DFT results

We ran r2SCAN+rVV10 shifted to the HSE06 gap on PrScTe4Tl2 in P2/m, monoclinic and found that its RI (long-wavelength limit) is 3.15, its high-frequency relative permittivity is 9.91, its refractive index at 589 nm is 3.95, its zero-frequency electronic birefringence Δn(0) is 0.071, its double refraction for 589 nm light is 0.147 and its direct absorption edge (α = 1 μm⁻¹) is 1.76 eV.
When Ba2GePd in Amm2, orthorhombic is calculated with r2SCAN, the reflectance dip wavelength is 660 nm and the reflectivity at the bottom of the spectral dip is 39 %.
When CrCu3Li4O8 in R-3m, rhombohedral is calculated with r2SCAN, the net magnetization is 0.00 μB per atom.
When WCrIr6 in P-6m2 is calculated with r2SCAN, the μ_0M_s is 0.14 T and the spin polarization at the Fermi level is 41 %.
When Cu2Ir3Sr in P6/mmm, hexagonal is calculated with r2SCAN, the highest spin moment in any atom-centred sphere is 0.42 Bohr magnetons.
When As3LaMn3Na3O15 in P6_3/m, hexagonal is calculated with r2SCAN+U, the manganese site moment is 3.34 Bohr magnetons.
We ran r2SCAN on In3Pt12Zn in P4/mmm, tetragonal and found that its E_f is -0.41 eV/atom.
We ran r2SCAN on AgPd2Te3 in P-3m1, trigonal and found that its reflectance dip wavelength is 540 nm and its reflectivity at the bottom of the spectral dip is 58 %.
When Pd2Si2Sr in Fddd, orthorhombic is calculated with r2SCAN, the intensity reflection coefficient at 450 nm is 32 %, the intensity reflection coefficient at 550 nm is 51 %, the intensity reflection coefficient at 633 nm is 62 % and the intensity reflection coefficient at 650 nm is 64 %.
We ran r2SCAN on RuAsP in Pmn21 and found that its electron DOS effective mass is 1.4 mₑ, its effective density of states in the conduction band at room temperature is 4.1e+19 per cm³, its energy distance from the lowest conduction band to the next is 0.27 eV, its mh* is 0.38 mₑ, its hole density-of-states effective mass is 1.0 mₑ and its valence band effective density of states Nv at room temperature is 2.5e+19 per cm³.
We ran r2SCAN+rVV10 on Ca3MgP in P2_1/m, monoclinic and found that its E_f is -0.67 eV/atom.
When AcK3Nb2O8 in P-3m1, trigonal is calculated with r2SCAN shifted to the HSE06 gap, the RI (long-wavelength limit) is 1.76, the high-frequency relative permittivity is 3.08, the refractive index at 589 nm is 1.78, the zero-frequency electronic birefringence Δn(0) is 0.066, the double refraction for 589 nm light is 0.070 and the νd is 38.